Simulation summary

r²SCAN+rVV10 predicts that a C atom (in C10H24MoN3; bonded to 3 H and C; one of 6 alike) of the adsorbed product of the step O-H* + Mo(NtBu)2(NMe2)2 → O-Mo(NtBu)2(NMe2)* + HNMe2 on hydroxyl-terminated α-Al$_{2}$O$_{3}$(0001) at a bridging OH coverage of 15.3 nm⁻² (adsorbate coverage of 0.73 per nm²) (remark: the product may have lower forms) has a d(C–H) of 1.09 Å, an internuclear distance of the carbon-carbon bond of 1.53 Å and a z − z(top heavy atom of the adsorbate-free surface) of 3.1 Å. r²SCAN+rVV10 gives the reaction SiHCl(g) → SiHCl* (addition to dangling bonds; the Si atom bridges the two sites) at two bonded surface atoms (bare Si and bare Si) on Si(110) surface with all other surface sites capped by H (periodic surface cell, 1.25 nm²) a newly formed Si–Si bond length in the product (shorter of two) of 2.32 Å and a bond length r(Si–Si) in the reaction product (longer of two bonds created) of 2.33 Å. LAK gives YWC$_{2}$ (yttrium tungsten carbide) in Pnma (at the r2SCAN equilibrium geometry, lattice constants ordered b < a < c) a ballistic conductance per unit area across the (001) plane of 0.356 ×10¹⁵ S/m², a ballistic conductance per unit area across the (100) plane of 0.244 ×10¹⁵ S/m², a ballistic conductance per unit area across the (010) plane of 0.403 ×10¹⁵ S/m², a ballistic conductance per unit area across the (110) plane of 0.372 ×10¹⁵ S/m², a ballistic conductance per unit area across the (101) plane of 0.286 ×10¹⁵ S/m² and a ballistic conductance per unit area across the (011) plane of 0.396 ×10¹⁵ S/m². r²SCAN gives an O vacancy near the interface of amorphous HfO2 on amorphous InGaZnO4 (0.7 Å into the amorphous HfO2 from interface 2, at a site bonded to 2 Hf + 1 Zn) (remark: one site in one model; one charge is only metastable; a lower structure may be missing; the same calculation in HSE06 missed its lab check) a defect level (+2/0) above E$_{V}$ of a-InGaZnO$_{4}$ of 2.77 eV.